[DFT (r2SCAN)] tetragonal BaO2 (001) surface (No. 139): ΔE_ads of H2O = -0.44 eV
[DFT (r2SCAN)] Pb2WO5 (110) surface (No. 12): ΔE_ads of H2O = -0.56 eV
[DFT (r2SCAN)] Tl2WO4 (C2), (001) surface: ΔE_ads of H2O = -0.52 eV
[DFT (r2SCAN)] Y3BiO6 (0001) surface (No. 148) (remark: with the H2O split): ΔE_ads of H2O = -0.74 eV
[DFT (r2SCAN)] BiAlO3 (0001) surface (No. 148): ΔE_ads of H2O = -0.35 eV
[DFT (r2SCAN)] Ra3(AsO4)2 (11-20) surface (No. 147): ΔE_ads of H2O = -1.23 eV
[DFT (r2SCAN)] Tl2Si3O7 (P-421m), (001) surface: ΔE_ads of H2O = -0.59 eV
[r2SCAN+U] Tl4WO5 (110) surface (No. 79): ΔE_ads of H2O = -0.51 eV